Computed values

Crystal  Symmetry  Method  Result
RbY3F10  P63mc  DFT (r2SCAN)  Rb 4p orbital occupancy per atom 6.0; Rb 4p-band center vs. VBM (occupied states) -6.36 eV; Y 4d orbital occupancy per atom 0.9; Y 4d-band center vs. VBM (occupied states) -2.13 eV; F 2p orbital occupancy per atom 5.6; F 2p-band center vs. VBM (occupied states) -1.31 eV
La3FeSi3 (lanthanum iron silicide)  C2/m  DFT (r2SCAN)  Si 3p orbital occupancy per atom 2.9; centroid of the occupied Si 3p PDOS (EF = 0) -2.48 eV
Rh-Au-Be compound Rh2AuBe3  P4/mmm  DFT (r2SCAN)  Rh 4d orbital occupancy per atom 8.3; centroid of the occupied Rh 4d PDOS (EF = 0) -2.83 eV; Au 5d orbital occupancy per atom 9.5; centroid of the occupied Au 5d PDOS (EF = 0) -5.45 eV
Ti-Ta-Sn compound Ti3Ta3Sn2  R32  DFT (r2SCAN)  Sn 5p orbital occupancy per atom 3.1; centroid of the occupied Sn 5p PDOS (EF = 0) -3.36 eV
KAg2ReBr8 (potassium silver rhenium bromide)  P-1  r²SCAN+rVV10  K 3p orbital occupancy per atom 6.0; K 3p-band center vs. VBM (occupied states) -12.94 eV; Ag 4d orbital occupancy per atom 9.8; Ag 4d-band center vs. VBM (occupied states) -2.78 eV; Re 5d orbital occupancy per atom 5.2; Re 5d-band center vs. VBM (occupied states) -2.97 eV
KFe3H4P3O12F2  C2/c  r²SCAN+U  P 3p orbital occupancy per atom 1.1; P 3p-band center vs. VBM (occupied states) -7.22 eV; O 2p orbital occupancy per atom 5.1; O 2p-band center vs. VBM (occupied states) -5.02 eV; F 2p orbital occupancy per atom 5.7; F 2p-band center vs. VBM (occupied states) -5.32 eV
C10H9NO4  P-1  r²SCAN+rVV10  C 2p orbital occupancy per atom 2.8; C 2p-band center vs. VBM (occupied states) -4.57 eV; H 1s orbital occupancy per atom 0.7; H 1s-band center vs. VBM (occupied states) -5.48 eV; O 2p orbital occupancy per atom 4.5; O 2p-band center vs. VBM (occupied states) -3.73 eV
Ba3Rh2Sn2  Pbcm  DFT (r2SCAN)  Sn 5p orbital occupancy per atom 3.4; centroid of the occupied Sn 5p PDOS (EF = 0) -1.77 eV
KSrB3H12  Pna2_1  DFT (r2SCAN)  K 3p orbital occupancy per atom 6.0; K 3p-band center vs. VBM (occupied states) -11.25 eV; B 2p orbital occupancy per atom 2.9; B 2p-band center vs. VBM (occupied states) -0.94 eV; H 1s orbital occupancy per atom 1.0; H 1s-band center vs. VBM (occupied states) -2.11 eV
NaGa2VO6 (sodium gallium vanadium oxide)  C2/c  DFT (r2SCAN)  Ga 4s orbital occupancy per atom 0.5; Ga 4s-band center vs. VBM (occupied states) -5.54 eV; Ga 4p orbital occupancy per atom 0.7; Ga 4p-band center vs. VBM (occupied states) -3.38 eV; V 3d orbital occupancy per atom 2.9; V 3d-band center vs. VBM (occupied states) -3.54 eV
AgSbSO2F6  P21/c  DFT (r2SCAN)  Ag 4d orbital occupancy per atom 9.9; Ag 4d-band center vs. VBM (occupied states) -0.33 eV; Sb 5s orbital occupancy per atom 0.6; Sb 5s-band center vs. VBM (occupied states) -9.30 eV; Sb 5p orbital occupancy per atom 0.8; Sb 5p-band center vs. VBM (occupied states) -6.17 eV
Pd6GaGe (palladium gallium germanide)  I-42m  DFT (r2SCAN)  Pd 4d orbital occupancy per atom 9.3; centroid of the occupied Pd 4d PDOS (EF = 0) -2.79 eV; Ga 4s orbital occupancy per atom 1.2; centroid of the occupied Ga 4s PDOS (EF = 0) -6.82 eV; Ga 4p orbital occupancy per atom 2.0; centroid of the occupied Ga 4p PDOS (EF = 0) -3.80 eV
PdYBC  P4/nmm  DFT (r2SCAN)  Y 4d orbital occupancy per atom 1.8; Pd 4d orbital occupancy per atom 9.1; centroid of the occupied Pd 4d PDOS (EF = 0) -4.04 eV; B 2p orbital occupancy per atom 2.4; C 2p orbital occupancy per atom 3.4; centroid of the occupied C 2p PDOS (EF = 0) -2.96 eV
CH4LiO3P  P21/c  r²SCAN+rVV10  O 2p orbital occupancy per atom 5.1; O 2p-band center vs. VBM (occupied states) -2.28 eV
CaLaPdZn  Amm2  DFT (r2SCAN)  Zn 3d orbital occupancy per atom 10; centroid of the occupied Zn 3d PDOS (EF = 0) -7.43 eV
Ag5Cu3F12  P-62m  r²SCAN+U  Ag 4d orbital occupancy per atom 9.8; centroid of the occupied Ag 4d PDOS (EF = 0) -1.14 eV; Cu 3d orbital occupancy per atom 9.1; centroid of the occupied Cu 3d PDOS (EF = 0) -3.61 eV; F 2p orbital occupancy per atom 5.7; centroid of the occupied F 2p PDOS (EF = 0) -3.90 eV
Ti-Mn-Ru-Sn compound TiMnRuSn  I-4m2  DFT (r2SCAN)  Ti 3d orbital occupancy per atom 2.9; Ti 3d-band center vs. VBM (occupied states) -1.97 eV; Mn 3d orbital occupancy per atom 5.7; Mn 3d-band center vs. VBM (occupied states) -3.01 eV; Ru 4d orbital occupancy per atom 7.6; Ru 4d-band center vs. VBM (occupied states) -2.46 eV
Fe-Ni compound Fe3Ni2  P4/mmm  DFT (r2SCAN)  Fe 3d orbital occupancy per atom 6.7; centroid of the occupied Fe 3d PDOS (EF = 0) -2.86 eV; Ni 3d orbital occupancy per atom 8.8; centroid of the occupied Ni 3d PDOS (EF = 0) -2.33 eV
C24H16Cl2Cu2N2O2  P-1  r²SCAN+rVV10  C 2p orbital occupancy per atom 2.6; C 2p-band center vs. VBM (occupied states) -6.09 eV; O 2p orbital occupancy per atom 3.8; O 2p-band center vs. VBM (occupied states) -7.11 eV; Cl 3p orbital occupancy per atom 5.6; Cl 3p-band center vs. VBM (occupied states) -3.95 eV
CdZn4Se5 (cadmium zinc selenide)  I-4m2  DFT (r2SCAN)  Cd 4d orbital occupancy per atom 10; Cd 4d-band center vs. VBM (occupied states) -8.01 eV; Zn 3d orbital occupancy per atom 10; Zn 3d-band center vs. VBM (occupied states) -6.40 eV; Se 4p orbital occupancy per atom 5.2; Se 4p-band center vs. VBM (occupied states) -2.39 eV
YScCu  Pnma  DFT (r2SCAN)  Y 4d orbital occupancy per atom 2.2; centroid of the occupied Y 4d PDOS (EF = 0) -1.42 eV; Sc 3d orbital occupancy per atom 1.9; centroid of the occupied Sc 3d PDOS (EF = 0) -1.22 eV; Cu 3d orbital occupancy per atom 9.6; centroid of the occupied Cu 3d PDOS (EF = 0) -3.33 eV
YAuSnSe3  Pnma  r²SCAN+rVV10  Y 4d orbital occupancy per atom 1.7; Au 5d orbital occupancy per atom 9.6; Au 5d-band center vs. VBM (occupied states) -4.46 eV; Sn 5s orbital occupancy per atom 1.8; Sn 5s-band center vs. VBM (occupied states) -6.48 eV; Sn 5p orbital occupancy per atom 1.9
Bi2ZnVO6 (bismuth zinc vanadium oxide)  P4mm  r²SCAN+U  V 3d orbital occupancy per atom 3.0; V 3d-band center vs. VBM (occupied states) -3.47 eV; O 2p orbital occupancy per atom 5.0; O 2p-band center vs. VBM (occupied states) -3.70 eV
Ba2Pd2In  C2/c  DFT (r2SCAN)  Ba 5p orbital occupancy per atom 6.0; centroid of the occupied Ba 5p PDOS (EF = 0) -13.96 eV; Pd 4d orbital occupancy per atom 9.5; centroid of the occupied Pd 4d PDOS (EF = 0) -2.76 eV; In 5s orbital occupancy per atom 1.5; centroid of the occupied In 5s PDOS (EF = 0) -5.41 eV